Relaxed structures from a DFT study of the gas-phase ligand exchange MoHCp(CO)3 + SiH3N(CH3)2 → Mo(N(CH3)2)Cp(CO)3 + SiH4

They can include metastable forms and fragments. Learned potentials proposed many of the starting structures.

A free molecule (10 C, 11 H, 1 Mo, 1 N and 3 O atoms, singlet), relaxed in ωB97X-D3(BJ):
26
pbc="F F F"
Mo -0.546 -0.512 -0.166
C 1.277 1.598 -1.652
H 2.041 2.367 -1.425
H 0.333 2.131 -1.845
H 1.589 1.11 -2.601
N 1.144 0.681 -0.542
C 2.444 0.35 0.004
H 2.97 1.272 0.322
H 3.119 -0.172 -0.71
H 2.344 -0.296 0.89
C -2.36 -0.228 1.225
H -3.377 -0.39 0.87
C -1.507 -1.206 1.819
H -1.753 -2.253 1.991
C -0.29 -0.562 2.201
H 0.557 -1.031 2.7
C -0.411 0.808 1.863
H 0.371 1.556 1.973
C -1.664 1.023 1.241
H -2.043 1.976 0.873
C -1.611 -2.055 -0.909
O -2.209 -2.914 -1.372
C -1.264 0.243 -1.856
O -1.774 0.665 -2.794
C 0.887 -1.75 -0.85
O 1.734 -2.408 -1.25
